{"formula": "the aqueous oxidation of the Si-Si bond of Si(SiH3)2(OH)-SiH3 (a cluster model of silicon) by H2O2 with F⁻", "case": "3 further explicit waters, etchant at 1 mol/L, its parts already together, an alternative to the lowest path found, multistep oxidation", "xc": "LC-ωPBE-D3(BJ)/SMD//B3LYP-D4", "remark": "this method missed its lab check", "overall free-energy barrier ΔG‡ (25 °C, largest climb from the reactants or any earlier minimum) [kJ mol⁻¹]": 108.8}